Simulation summary

We ran WC on orthorhombic Cu₂₁SiGe₂ (Immm) (remark: doubtful: it includes the strain energy of another functional's geometry) and found that its energy of mixing ΔE_mix (reference states: Cu₇Si and Cu₇Ge, both in space group Fm3̄m) is -0.364 meV/atom.

We ran MS-B86bl on a (001)-oriented surface of monoclinic SrGeSe₃ (C2/m) (18.8 Å thick layer) and found that its computed electronic band gap is 1.66 eV.

We ran PET-MAD-S 1.6 (machine-learned potential) on monoclinic Sc₆TeSSe (Cm) and found that its bulk modulus is 71 GPa.

When the (110) surface of Sr2PdAg (Fm-3m) (7.9 Å film) is calculated with r²SCAN, the surface energy per unit area is 0.59 J/m².

When tetragonal Rh₅Pt₂ (I4/mmm) is calculated with PET-OMat-S (machine-learned potential), the bulk modulus is 245 GPa.

When CeZnPO (R-3m) is calculated with GAM, the D(E) averaged from about 0.4 eV below to about 0.4 eV above E_F is 1.591 states/eV per atom, the near-E_F spin polarization is 98.42 % and the largest local magnetic moment (spin contribution) is 1.013 Bohr magnetons.

When DyH2 (Fm-3m) is calculated with r²SCAN, the D(E) averaged from about 0.2 eV below to about 0.2 eV above E_F is 2.678 states/eV per atom, the mean Fermi speed is 0.672 10⁵ m/s, the near-E_F spin polarization is -92.07 % and the largest local magnetic moment (spin contribution) is 4.580 Bohr magnetons.

We ran LDA on tetragonal PtNi₄ (I4/m) and found that its computed electronic band gap is 0.00 eV.

When tetragonal Li₄MgZnCd₂As₄ (I4̄2m) is calculated with PET-MAD-S 1.6 (machine-learned potential), the atomic volume is 19.4 Å^3/atom.

We ran HSE06+D3 on a freestanding sheet of rhombohedral ZnTe (R3̄m) (3-layer slab) and found that its electron affinity (EA) is 3.78 eV. As measured, ZnTe (cubic, F-43m) has an electron affinity of 3.5 eV.

When Li3Hg2In3Se8 (P-4) is calculated with PBEsol, the atomic volume is 26.5 Å^3/atom.

We ran vdW-DF2 on a Bi atom occupying a Zr lattice site (site 1 of 2) in rhombohedral Hf₃Zr₄TaN₈ (R3̄m) (1 of 8 replaced) (remark: doubtful: it includes the strain energy of another functional's geometry) and found that its substitutional energy is 6.56 eV.

When a neutral missing Ge atom (site 2 of 2) in trigonal SnSi₃C₂Ge₂ (P3m1) (32-atom host supercell, chemical potentials taken from the elemental phases) is calculated with LDA (remark: doubtful: it includes the strain energy of another functional's geometry), the formation energy E_f is 1.21 eV.

When a Se atom occupying a Ga lattice site in zinc-blende GaN (F4̄3m) (1 of 16 replaced) is calculated with r²SCAN+rVV10, the total spin moment m_s of the cell is 1 Bohr magnetons and the largest local magnetic moment (spin contribution) is 0.420 Bohr magnetons.

We ran r²SCAN on orthorhombic La₂Fe₄AsPN₂ (Amm2) and found that its atomic volume is 15.2 Å^3/atom.

When rhombohedral K₂PbW₂O₈ (R3̄m) is calculated with r²SCAN, the computed electronic band gap is 4.26 eV.